DFT results

free-standing (111) slab of polar orthorhombic (Pca21) ZrO2 with 3 cation layers, polar axis along c, 4 H2O adsorbed on each surface and 1 H⁺ transferred from the positive to the negative surface per 46 Å² cell
functional: PBEsol on r²SCAN+rVV10 geometries
remark: not checked against measurements; some molecules are loosely bound and turn easily; sensitive to the arrangement of H
vacuum level (VL) offset of the +P face with respect to the −P face: 0.72 eV